Compound  Symmetry  Case  Method  Result  experimental value
MgZnO2  P3m1  -  GW (G₀W₀@LDA)  calculated band gap E<sub>g</sub> 3.73 eV  Mg0.5Zn0.5O (alloy): band gap = 4.5 eV (film)
CdO<sub>4</sub>Sn<sub>3</sub>  Pmm2  at 4.5 GPa  r2SCAN+D3(BJ)  cell volume per atom 15.5 Å³/atom  -